Simulation summary

orthorhombic Na9Sn4 (space group Cmcm), +3% equibiaxial strain in (001) by PET-MAD-S 1.6 (machine-learned potential) -> strain-induced change in total energy 8.019 meV/atom, average in-plane normal stress (+ tensile, − compressive) 1.450 GPa
CSi9 (space group I-4) by revPBE -> calculated bandgap 0.79 eV
cubic rubidium lead triiodide (space group Pm-3m) by MACE-MPA-0+D3(BJ) (machine-learned potential) -> compression modulus 18 GPa
NbNiAl2 (space group I-4m2), +3% biaxial strain in the (001) plane, other dimensions held by r²SCAN -> density of electronic states g(E) within roughly 0.2 eV on either side of the Fermi level 0.846 states/eV per atom, strain-induced change in total energy 26.08 meV/atom, average in-plane normal stress (+ tensile, − compressive) 9.226 GPa